Calculations on AgSbSn in Pmc2$_1$ with DFT-HSE06 yield a calculated VBM–CBM gap of 0.00 eV.
Calculations on LaBaNaCl$_6$ in P3 with MACE-MPA-0 (machine-learned potential) yield an atomic volume of 26.8 Å³/atom.
With PBEsol+D3(BJ), we obtain for ordered Cs$_{0.5}$Li$_{0.5}$CuBr$_2$ in I222 a hole conductivity effective mass (directional harmonic mean) of 1.743 m₀.
With DFT-PBEsol, we obtain for Al6CuNi5 in Immm an average distance from Ni to its 10 nearest neighbors of 2.447 Å.
With DFT-HSE06, we obtain for CdMg2OTe2 in C222 a calculated VBM–CBM gap of 0.00 eV.
Calculations on Ir$_2$RuW in Cmcm with PET-MAD-S 1.6 (machine-learned potential) (remark: without LO-TO splitting) yield a top zone-centre optical mode of 237 cm⁻¹.
With rev-vdW-DF2, we obtain for PtNi$_5$Cr$_2$ in I4/mmm (remark: doubtful: it includes the strain energy of another functional's geometry) an E$_{mix}$ (ref. CrPt$_3$ and CrNi$_3$, both Pm$\bar{3}$m) of -4.947 meV per atom.
Calculations on Rh$_4$W in I4/mmm with LAK yield a formation enthalpy of -0.06 eV per atom.
With DFT-HSE06, we obtain for LaInO3 in P63/mmc an a of 3.822 Å, a c lattice constant of 12.33 Å, a ρ of 6.424 g cm⁻³, an average nearest-neighbour interatomic distance of 2.171 Å, a d$_{min}$(In–first shell) of 2.073 Å and a distance from In to its farthest first-shell neighbor of 2.207 Å.
Calculations on B5N4P in I-4 (+1.6% uniaxial strain along [001]) with GFN1-xTB (tight binding) yield an atomic volume of 7.1 Å³/atom.
With DFT-r2SCAN, we obtain for Al$_3$PtLa$_2$ in R$\bar{3}$m (pressurized to 1 GPa) a density of states within about 0.2 eV of the Fermi energy of 0.492 states/eV per atom.
Calculations on SnMnZn in P4/nmm with DFT-r2SCAN (remark: not the ground state) yield a formation enthalpy of -0.04 eV per atom.
Calculations on ordered AlAs$_{0.8}$Sb$_{0.2}$ in I$\bar{4}$m2 (uniaxial strain ε = -1% along [001]) with DD-RSH-CAM yield a calculated VBM–CBM gap of 1.83 eV.
With DFT-r2SCAN, we obtain for AlAg$_6$Cd in P$\bar{6}$m2 a formation enthalpy of -0.03 eV per atom.
With DFT-PBEsol, we obtain for GeSn2C3 in P3m1 an incompressibility of 147 GPa.
In the lab, HgCu2GeTe4 (I-42m) shows a density of 6.783 g/cm³ (stannite, 300 K, X-ray) and a = 6.114, c = 11.928 Å (tetragonal). Calculations on stannite-type HgCu$_2$GeTe$_4$ with DFT-r2SCAN yield a ρ of 6.591 g cm⁻³, an average nearest-neighbour interatomic distance of 2.613 Å, an a of 6.187 Å, a c lattice constant of 11.99 Å and a mean bond length between the Hg site and its 4 nearest neighbours of 2.845 Å.
Calculations on PdZrGe in P$\bar{6}$m2 with DFT-PBEsol yield an atomic volume of 16.8 Å³/atom.
With DFT-HSE06, we obtain for ordered In$_{0.6}$Al$_{0.4}$P$_{0.6}$As$_{0.4}$ in R3m a formation enthalpy of -0.45 eV per atom.
With DFT-r2SCAN, we obtain for ordered Hf$_{0.5}$Zr$_{0.5}$B$_2$ in Pmmm (superlattice with a 1 + 1 repeat) a ρ of 8.589 g cm⁻³, an average nearest-neighbour interatomic distance of 2.051 Å, an a of 3.151 Å, a cell length b of 3.516 Å, a c lattice constant of 5.461 Å and an average distance from Zr to its 12 nearest neighbors of 2.534 Å.
Calculations on Al$_3$Rh$_2$Mn in P4/mmm with DFT (LDA) yield a density of states within about 0.2 eV of the Fermi energy of 0.499 states/eV per atom, a spin polarisation in the vicinity of the Fermi level of -66.14 % and a maximum local spin moment of 1.562 μB.
Calculations on PdCu$_5$V$_2$ in C222 with MACE-MPA-0 (machine-learned potential) (remark: not the ground state) yield a formation enthalpy of 0.09 eV per atom.
Calculations on double perovskite RuLa$_2$LiO$_6$ with DFT-PBEsol (remark: not the ground state) yield a magnetization M of 0.30 μ_B/atom.
Calculations on B$_3$N$_2$P in I$\bar{4}$m2 (-0.75% biaxial strain parallel to (110)) with DD-r2SCANH yield a calculated minimum direct band gap of 2.724 eV.
Calculations on NbSiP in P4/nmm with MS1 yield a density of states within about 0.2 eV of the Fermi energy of 0.229 states/eV per atom.
With PBEsol on HSE06 bands+SOC, we obtain for InScYN$_3$ in I4mm (-0.8% biaxial strain parallel to (001)) (remark: doubtful) a directionally averaged electron mobility at room temperature of 174.1 cm2/V·s, a 300 K electron mobility averaged within the strain plane of 260.6 cm2/V·s, an electron drift mobility at room temperature, perpendicular to the strain plane of 1.173 cm2/V·s, a directionally averaged hole mobility at room temperature of 98.84 cm2/V·s, a μ$_p$ (∥ strained plane, avg., 300 K) of 142.2 cm2/V·s and a hole mobility μ$_⊥$ at room temperature (perpendicular to the strain plane) of 12.06 cm2/V·s.
Calculations on AlIn$_2$YN$_4$ in Cmmm (cell parameters taken from ScIn$_2$AlN$_4$) with TASK yield a calculated minimum direct band gap of 1.875 eV.
With DFT-r2SCAN, we obtain for potassium hexafluoroiridate(V) in R$\bar{3}$m (remark: doubtful) a minimum optical phonon frequency ω$_{min}$ at the Γ point (imaginary modes negative) of -171.7 cm⁻¹.
Calculations on Nb2PtAl3 in Cmmm (+2% biaxial strain in the (001) plane, other dimensions held) with DFT-HSE06 yield a calculated VBM–CBM gap of 0.00 eV.
With DFT-HSE06, we obtain for CsCl-type cobalt monosilicide in Pm$\bar{3}$m ((001) biaxial strain, ε$_∥$ = -2.25%, ε$_⊥$ = 0) a calculated VBM–CBM gap of 0.00 eV.
Calculations on Ti$_6$BP$_2$ in P$\bar{6}$2m with DFT-PBEsol yield a density of states within about 0.2 eV of the Fermi energy of 0.340 states/eV per atom, a Hill-averaged shear modulus G$_H$ of 119.8 GPa, an isotropic Young's modulus in the Voigt–Reuss–Hill (VRH) scheme of 292.6 GPa, an elastic modulus C$_{11}$ of 341.9 GPa, an elastic modulus C$_{12}$ of 103.9 GPa and an elastic modulus C$_{13}$ of 100.5 GPa.
Calculations on ScAlB2N4 in Pm with DFT-r2SCAN yield a hole conductivity effective mass (directional harmonic mean) of 1.318 m₀.
With DFT-HSE06, we obtain for TlCu$_2$BSe$_4$ in I$\bar{4}$ a hole conductivity effective mass (directional harmonic mean) of 0.228 m₀ and an E$_{mix}$ (ref. CuBSe$_2$ and CuTlSe$_2$, both I$\bar{4}$2d) of 25.05 meV per atom.